Formula & Case & Functional & Remark & Transition-state Bader charge of the reacting Hf atom [e] & Transition-state Bader charge of the reacting O atom [e] & Transition-state Bader charge of the reacting Ru atom [e] & Transition-state Bader charge of the reacting C atom [e] \\
\hline
amorphous HfO$_2$ surface bearing 6.7 OH groups per nm² & reaction RuCpEt(CO)2 → Ru(C5H5)(CO)2* + Et* (RuCpEt(CO)2 = dicarbonyl(cyclopentadienyl)(ethyl)ruthenium), in-plane cell area 1.19 nm² & r2SCAN+rVV10 & a structure isn't fully relaxed; one patch of a glass that a learned potential made; the saddle may be that of another motion & 2.67 & -1.28 & 0.89 & -0.31 \\